BiSbS3 (P21/m), sheet, 1 layer | PBE+D3(BJ) (remark: doubtful) | hole mass (harmonic mean over directions) 0.713 m_e
Tl2O (R-3m), sheet, 4 layers | LDA (VWN) | hole mass (harmonic mean over directions) 0.197 m_e
MoW3S8 (R3m) | DFT-PBEsol | hole mass (harmonic mean over directions) 0.678 m_e
Sn2SiGeO8 (P1) | DFT-PBE (remark: doubtful) | hole mass (harmonic mean over directions) 4.925 m_e